Simulation summary

Compound & Space group & Theory & Result \\
\hline
FeNi$_2$ & Cmcm, No. 63 & r2SCAN & interband imaginary permittivity ε″ at 3 eV 16; interband imaginary permittivity ε″ at 5 eV 4.8 \\
Mg$_2$Zr$_2$Rh$_3$ & R-3m, No. 166 & r2SCAN & interband imaginary permittivity ε″ at 0.5 eV 57; interband imaginary permittivity ε″ at 0.75 eV 47; interband imaginary permittivity ε″ at 1 eV 29; interband imaginary permittivity ε″ at 1.25 eV 21; interband imaginary permittivity ε″ at 1.5 eV 18; interband imaginary permittivity ε″ at 2 eV 19 \\